{"formula": "MgTiZnGa", "sg": "Pmmm, no. 47", "xc": "PET-MAD-S 1.6 (machine-learned potential)", "VRH shear modulus G [GPa]": 55.37, "VRH-averaged elastic modulus E [GPa]": 136.2, "Voigt-Reuss-Hill Poisson ratio ν_VRH": 0.230, "polycrystalline longitudinal sound velocity [km s⁻¹]": 5.435, "transverse acoustic velocity v_T in polycrystalline form [km s⁻¹]": 3.217, "elastic-constant Debye temperature T_D [K]": 420.3}
{"formula": "In6PSb2As3", "sg": "C2, no. 5", "xc": "DFT-PBEsol", "VRH shear modulus G [GPa]": 24.62, "VRH-averaged elastic modulus E [GPa]": 63.81, "maximum zone-centre vibrational frequency of the computational cell [1/cm]": 287.8, "mixing enthalpy with respect to C222 In6PAs5 and C222 In6PSb5 [meV per atom]": 11.07, "Voigt-Reuss-Hill Poisson ratio ν_VRH": 0.296, "hardness (Vickers, empirical estimate) [GPa]": 3.718}
{"formula": "Ir7In", "sg": "Fm-3m, no. 225", "xc": "DFT-PBEsol", "VRH shear modulus G [GPa]": 180.6, "VRH-averaged elastic modulus E [GPa]": 459.2, "elastic tensor component C11 [GPa]": 516.6, "elastic tensor component C12 [GPa]": 243.7, "elastic tensor component C44 [GPa]": 217.9, "Voigt-Reuss-Hill Poisson ratio ν_VRH": 0.271}
{"formula": "BiSO", "sg": "I4/mmm, no. 139", "xc": "PET-OMAD-S (machine-learned potential)", "VRH shear modulus G [GPa]": 23.61, "VRH-averaged elastic modulus E [GPa]": 64.02, "elastic tensor component C11 [GPa]": 133.1, "elastic tensor component C12 [GPa]": 80.74, "elastic tensor component C13 [GPa]": 39.20, "elastic tensor component C33 [GPa]": 102.7}
{"formula": "Ru4Al3Sn", "sg": "Im-3m, no. 229", "xc": "PET-OMAD-S (machine-learned potential)", "VRH shear modulus G [GPa]": 102.2, "VRH-averaged elastic modulus E [GPa]": 262.7, "maximum zone-centre vibrational frequency of the computational cell [1/cm]": 321.6, "mixing enthalpy with respect to Pm-3m RuAl and Pm-3m RuSn [meV per atom]": 3.398, "Voigt-Reuss-Hill Poisson ratio ν_VRH": 0.285, "polycrystalline longitudinal sound velocity [km s⁻¹]": 6.158}
{"formula": "Cd3BeS2Te2", "sg": "R3m, no. 160", "xc": "PET-OMAD-S (machine-learned potential)", "VRH shear modulus G [GPa]": 17.69, "VRH-averaged elastic modulus E [GPa]": 47.69, "elastic tensor component C11 [GPa]": 76.30, "elastic tensor component C12 [GPa]": 37.68, "elastic tensor component C13 [GPa]": 36.40, "elastic tensor component C33 [GPa]": 100.7}
{"formula": "PbHg3TeSe3", "sg": "Cm, no. 8", "xc": "DFT-PBEsol", "VRH shear modulus G [GPa]": 9.15, "VRH-averaged elastic modulus E [GPa]": 22.77, "Voigt-Reuss-Hill Poisson ratio ν_VRH": 0.244, "polycrystalline longitudinal sound velocity [km s⁻¹]": 1.815, "transverse acoustic velocity v_T in polycrystalline form [km s⁻¹]": 1.056}
{"formula": "Ni5SnSb", "sg": "P4/mmm", "xc": "PET-OMat-S (machine-learned potential)", "VRH shear modulus G [GPa]": 51.06, "VRH-averaged elastic modulus E [GPa]": 137.1, "elastic tensor component C11 [GPa]": 181.0, "elastic tensor component C12 [GPa]": 115.1, "elastic tensor component C13 [GPa]": 130.5, "elastic tensor component C33 [GPa]": 200.4}
{"formula": "InSiP", "sg": "R3m, no. 160", "xc": "MACE-MPA-0 (machine-learned potential)", "VRH shear modulus G [GPa]": 28.48, "VRH-averaged elastic modulus E [GPa]": 74.84, "elastic tensor component C11 [GPa]": 105.5, "elastic tensor component C12 [GPa]": 52.08, "elastic tensor component C13 [GPa]": 39.83, "elastic tensor component C33 [GPa]": 129.3}
{"formula": "Cd4Zn3Te7", "sg": "R3m, no. 160", "xc": "PET-OMat-S (machine-learned potential)", "VRH shear modulus G [GPa]": 15.66, "VRH-averaged elastic modulus E [GPa]": 41.17, "elastic tensor component C11 [GPa]": 60.07, "elastic tensor component C12 [GPa]": 25.57, "elastic tensor component C13 [GPa]": 22.76, "elastic tensor component C33 [GPa]": 70.23}
{"formula": "Mg2Sc2Pd", "sg": "I4/mmm, no. 139", "xc": "PET-OMAD-S (machine-learned potential)", "VRH shear modulus G [GPa]": 28.15, "VRH-averaged elastic modulus E [GPa]": 72.51, "elastic tensor component C11 [GPa]": 95.09, "elastic tensor component C12 [GPa]": 34.25, "elastic tensor component C13 [GPa]": 48.10, "elastic tensor component C33 [GPa]": 65.49}
{"formula": "LuScV2O8", "sg": "I-4m2, no. 119", "xc": "CHGNet 0.3.0 (machine-learned potential)", "VRH shear modulus G [GPa]": 36.06, "VRH-averaged elastic modulus E [GPa]": 99.32, "elastic tensor component C11 [GPa]": 211.6, "elastic tensor component C12 [GPa]": 77.69, "elastic tensor component C13 [GPa]": 98.35, "elastic tensor component C33 [GPa]": 248.7}
{"formula": "Ir6SnPb5", "sg": "R32, no. 155", "xc": "PET-OMAD-S (machine-learned potential)", "VRH shear modulus G [GPa]": 40.76, "VRH-averaged elastic modulus E [GPa]": 111.5, "maximum zone-centre vibrational frequency of the computational cell [1/cm]": 177.7, "mixing enthalpy with respect to P63/mmc IrSn and P63/mmc IrPb [meV per atom]": 2.705, "Voigt-Reuss-Hill Poisson ratio ν_VRH": 0.367, "polycrystalline longitudinal sound velocity [km s⁻¹]": 3.532}
{"formula": "In4AlN4As", "sg": "Imm2, no. 44", "xc": "SevenNet-l3i5 (machine-learned potential)", "VRH shear modulus G [GPa]": 38.19, "VRH-averaged elastic modulus E [GPa]": 102.3, "Voigt-Reuss-Hill Poisson ratio ν_VRH": 0.340, "hardness (Vickers, empirical estimate) [GPa]": 5.767, "polycrystalline longitudinal sound velocity [km s⁻¹]": 5.112, "transverse acoustic velocity v_T in polycrystalline form [km s⁻¹]": 2.519}
{"formula": "KCP", "sg": "Cc, no. 9", "xc": "HISS+SOC", "VRH shear modulus G [GPa]": 3.70, "VRH-averaged elastic modulus E [GPa]": 9.40, "Voigt-Reuss-Hill Poisson ratio ν_VRH": 0.272, "polycrystalline longitudinal sound velocity [km s⁻¹]": 2.840, "transverse acoustic velocity v_T in polycrystalline form [km s⁻¹]": 1.590, "elastic-constant Debye temperature T_D [K]": 167.6}
{"formula": "InN", "sg": "F-43m, no. 216", "xc": "DFT-PBEsol", "VRH shear modulus G [GPa]": 52.69, "VRH-averaged elastic modulus E [GPa]": 139.9, "elastic tensor component C11 [GPa]": 172.4, "elastic tensor component C12 [GPa]": 116.4, "elastic tensor component C44 [GPa]": 80.32, "maximum zone-centre vibrational frequency of the computational cell [1/cm]": 560.5}
{"formula": "MgZn2Se3", "sg": "P-4m2", "xc": "PET-OMAD-S (machine-learned potential)", "VRH shear modulus G [GPa]": 21.31, "VRH-averaged elastic modulus E [GPa]": 56.72, "elastic tensor component C11 [GPa]": 92.54, "elastic tensor component C12 [GPa]": 27.77, "elastic tensor component C13 [GPa]": 46.27, "elastic tensor component C33 [GPa]": 76.64}
{"formula": "Cs2AuCl", "sg": "Cmcm, no. 63", "xc": "DFT (LDA)", "VRH shear modulus G [GPa]": 8.84, "VRH-averaged elastic modulus E [GPa]": 23.16, "Voigt-Reuss-Hill Poisson ratio ν_VRH": 0.310, "polycrystalline longitudinal sound velocity [km s⁻¹]": 2.384, "transverse acoustic velocity v_T in polycrystalline form [km s⁻¹]": 1.250}
{"formula": "ordered Hf0.5Ti0.5Al2", "sg": "F-43m, no. 216", "xc": "PET-MAD-S 1.6 (machine-learned potential)", "VRH shear modulus G [GPa]": 95.78, "VRH-averaged elastic modulus E [GPa]": 222.8, "elastic tensor component C11 [GPa]": 244.8, "elastic tensor component C12 [GPa]": 43.09, "elastic tensor component C44 [GPa]": 92.52, "Voigt-Reuss-Hill Poisson ratio ν_VRH": 0.163}
{"formula": "MgAs2", "sg": "I4122", "xc": "PET-OMAD-S (machine-learned potential)", "VRH shear modulus G [GPa]": 14.56, "VRH-averaged elastic modulus E [GPa]": 38.67, "elastic tensor component C11 [GPa]": 41.77, "elastic tensor component C12 [GPa]": 33.40, "elastic tensor component C13 [GPa]": 30.81, "elastic tensor component C33 [GPa]": 71.85}
{"formula": "Li2ZnCl2Br2", "sg": "Cmmm, no. 65", "xc": "PET-MAD-S 1.6 (machine-learned potential)", "VRH shear modulus G [GPa]": 14.81, "VRH-averaged elastic modulus E [GPa]": 37.56, "Voigt-Reuss-Hill Poisson ratio ν_VRH": 0.268, "polycrystalline longitudinal sound velocity [km s⁻¹]": 3.644, "transverse acoustic velocity v_T in polycrystalline form [km s⁻¹]": 2.053, "elastic-constant Debye temperature T_D [K]": 246.8}
{"formula": "ordered In0.25Ga0.25Al0.5Sb", "sg": "P-42m, no. 111", "xc": "PET-OMat-S+D3(BJ) (machine-learned potential)", "VRH shear modulus G [GPa]": 24.68, "VRH-averaged elastic modulus E [GPa]": 63.28, "elastic tensor component C11 [GPa]": 69.98, "elastic tensor component C12 [GPa]": 37.60, "elastic tensor component C13 [GPa]": 37.67, "elastic tensor component C33 [GPa]": 69.77}
{"formula": "Rh2PdAl", "sg": "I4/mmm, no. 139", "xc": "PET-MAD-S 1.6 (machine-learned potential)", "VRH shear modulus G [GPa]": 65.19, "VRH-averaged elastic modulus E [GPa]": 176.6, "elastic tensor component C11 [GPa]": 244.7, "elastic tensor component C12 [GPa]": 204.7, "elastic tensor component C13 [GPa]": 166.5, "elastic tensor component C33 [GPa]": 258.6}
{"formula": "Pb2HfNbO6", "sg": "R3m", "xc": "SevenNet-l3i5 (machine-learned potential)", "VRH shear modulus G [GPa]": 51.31, "VRH-averaged elastic modulus E [GPa]": 136.1, "elastic tensor component C11 [GPa]": 201.3, "elastic tensor component C12 [GPa]": 92.59, "elastic tensor component C13 [GPa]": 103.7, "elastic tensor component C33 [GPa]": 175.5}